Simulation summary

1. (213̄2) twin grain boundary in hcp osmium: r²SCAN (remark: this method missed its lab check) grain boundary energy 2.576 J/m², excess volume per area 0.33 Å
2. (211) twin boundary in θ-CuAl2: r²SCAN (remark: not checked against measurements; may include another fault beside the boundary) grain boundary energy 0.283 J/m², excess volume per area 0.00 Å
3. the (41-51) twin boundary in WC-type MoP: r²SCAN (remark: not checked against measurements) grain boundary energy 1.917 J/m², excess volume per area 0.19 Å
4. Σ5 (210)[001] symmetric tilt grain boundary in rutile SnO2: r²SCAN (remark: not checked against measurements; may depend on the cell's size) grain boundary energy 1.432 J/m², excess volume per area 0.12 Å
5. symmetric Σ = 67 (337) [11̄0] tilt boundary in fcc rhodium: RPBE (remark: the same calculation in r2SCAN missed its lab check; a lower structure may exist) grain boundary energy 1.051 J/m²
6. the Σ9 (7 7 10)/(-1 -1 14)[1-10] asymmetric tilt grain boundary in bcc Ta: RPBE (remark: the same calculation in r2SCAN missed its lab check; may depend on the cell's size) grain boundary energy 1.318 J/m²
7. Σ9 (771)/(-5-57)[1-10] asymmetric tilt grain boundary in diamond-cubic C: GGA-PBEsol (remark: not checked against measurements; a lower structure may exist) grain boundary energy 2.778 J/m²
8. Σ51 (1 1 10)[1-10] symmetric tilt grain boundary in bcc W: RPBE (remark: the same calculation in r2SCAN missed its lab check) grain boundary energy 2.042 J/m²
9. Σ9 (114)[1-10] symmetric tilt grain boundary in CsCl-type RhAl: RPBE (remark: not checked against measurements) grain boundary energy 1.171 J/m²
10. Σ = 3 [11̄0] (111̄)//(1̄1̄5) asymmetrical tilt boundary in NaCl-type MgO: GGA-PBEsol (remark: not checked against measurements) grain boundary energy 2.424 J/m²
11. Σ83 (119)[1-10] symmetric tilt grain boundary in rock-salt TaC: RPBE (remark: not checked against measurements) grain boundary energy 1.820 J/m²
12. asymmetric 38.8° grain boundary (-8 -11 10)/(16 -5 -2) (Σ95) in fcc Cu: RPBE (remark: not checked against measurements; sensitive to the k-points) grain boundary energy 0.86 J/m²